First-principles data

Crystal & Symmetry & Case & Method & Remark & E$_{surf}$ [J m-2] \\
\hline
W$_2$MoSi$_6$(001) surface & C222 & 6.6-Å-thick slab & DFT (LDA) & doubtful: it includes the strain energy of another functional's geometry & 2.42 \\
NbGaC$_2$(11-20) surface & P-3m1 & 5.3-Å-thick slab & PET-MAD-S 1.6 (machine-learned potential) & - & 1.88 \\
ordered Mg$_{0.25}$Zn$_{0.75}$O(010) surface & Cm & 4.9-Å-thick slab & MACE-MPA-0+D3(BJ) (machine-learned potential) & - & 1.38 \\
BaCu$_2$As$_2$(101) surface & I4/mmm & 7.9-Å-thick slab & PET-MAD-S 1.6 (machine-learned potential) & - & 0.68 \\